DFT results

Within DFT (r2SCAN), CuTi6N4 in R-3m (remark: the magnetic order is undecided) is found to have a net moment of 0.05 μB/atom. Cu6SnGe in Pmm2 was studied in DFT (r2SCAN), where its net moment equals 0.00 μB/atom. Within DFT (r2SCAN), Li6Pt2N3 in Amm2 is found to have a net moment of 0.00 μB/atom. Within DFT (r2SCAN), PrSnH in Cmcm (remark: 4f moments left out) is found to have a net moment of 0.00 μB/atom. Within hybrid DFT (HSE06), In18Mo2SeO36 in P-3 is found to have a net moment of 0.00 μB/atom. Within DFT (r2SCAN), GdCdPb2 in P4/mmm is found to have a net moment of 0.00 μB/atom. ordered Sb2Te1.5Se1.5 in Cm was studied in r2SCAN+D4, where its net moment equals 0.00 μB/atom. ordered Ge0.875Si0.125 in P-43m was studied in DFT (r2SCAN), where its net moment equals 0.00 μB/atom.